First-principles data

Ga2SeS, 2D slab, bilayer, parallel stacking, S over Ga
functional: DFT (LDA)
remark: doubtful
EA: 3.95 eV

monoclinic InGaN2 (Cm)
functional: DFT-PBE
average electron effective mass: 0.05 m_e

orthorhombic Cu2InSb (Pmn21)
functional: DFT (LDA)
volume: 17.4 Å³ per atom

orthorhombic Ti2NbVSi3Pd (Pmmm), (2,2) superlattice
functional: optB86b-vdW
remark: doubtful: it includes the strain energy of another functional's geometry
heat of formation: -0.47 eV atom⁻¹

trigonal Y4AlGaN6 (P-3m1), (1,1) superlattice
functional: DFT-PBE
heat of formation: -1.21 eV atom⁻¹

InTe, sheet, two layers, parallel, Te over a hollow
functional: PBE+D3(BJ)
remark: doubtful
ionization potential (IP): 4.97 eV

GaSe, 2D slab, two monolayers stacked with a 180° twist, selenium over hollow sites
functional: HSE06@PBE
calculated energy gap: 2.16 eV

orthorhombic ZrSnSe2S2 (Cmmm), (3,3) superlattice
functional: DFT-PBE
electronic DOS in a window of about ±0.4 eV centered on the Fermi energy: 0.206 states/eV per atom